First-principles data

calcite-type gallium orthoborate; PET-OMat-S (machine-learned potential); Voigt–Reuss–Hill shear modulus: 96.32 GPa; VRH-averaged elastic modulus E: 244.6 GPa; C11: 400.1 GPa; C12: 141.4 GPa; C13: 81.60 GPa; C33: 248.7 GPa